Pd2CuBi (space group #187) by PET-MAD-S 1.6 (machine-learned potential) (remark: without LO-TO splitting) => highest zone-center phonon frequency 202 cm-1